{"formula": "LaScGe", "sg": "I4/mmm", "xc": "DFT (r2SCAN)", "formation energy [eV/atom]": -0.83}
{"formula": "GaIn2N3", "sg": "Cmc21", "xc": "DFT (r2SCAN)", "formation energy [eV/atom]": -0.27}
{"formula": "Li32O64SbTa31", "sg": "P-6m2", "xc": "DFT (r2SCAN)", "formation energy [eV/atom]": -2.54}
{"formula": "Rb3SmF6", "sg": "P21/c", "xc": "r2SCAN+rVV10", "formation energy [eV/atom]": -3.55}
{"formula": "gamma-manganese tetraphosphide", "xc": "DFT (r2SCAN)", "formation energy [eV/atom]": -0.35}
{"formula": "LiCuTe", "sg": "F-43m", "xc": "r2SCAN+rVV10", "formation energy [eV/atom]": -0.61}
{"formula": "Ca2SiO4 (C2S)", "sg": "Fd-3m", "xc": "hybrid DFT (HSE06)", "formation energy [eV/atom]": -2.92, "measured": "Ca2SiO4 (β (larnite), P21/c): formation enthalpy = -2304.8 kJ/mol, or -3.4125 eV/atom (298 K)"}
{"formula": "Mo2O6Ta", "sg": "P42nm", "xc": "r2SCAN+U+rVV10", "formation energy [eV/atom]": -2.49}